compound & space group & case & theory & net magnetic moment μ [μB/atom] \\
\hline
Al₃CoRh₂Ti₃ & #189 & - & mBEEF & 0.05 \\
RhNaF₆ & #148 & (0001)-plane biaxial strain: -2.4%, cell clamped out of plane & DFT (r2SCAN) & 0.25 \\
ZrVS3Te & P3m1 & - & DFT (LDA) & 0.17 \\
ZnCo₂Nb & #225 & - & N12 & 0.23 \\
MnFe2Al3 & Cmmm & - & DFT (PBEsol) & 0.00 \\
MgVO2 & C2/m & - & DFT (r2SCAN) & 0.00 \\
MnGaSn & I4mm & +0.5% biaxial strain in the (001) plane & DFT (PBEsol) & 0.00 \\
eta-Mn₃N₂ & #139 & -2.4% uniaxial strain parallel to [001] & DFT (PBEsol) & 0.00 \\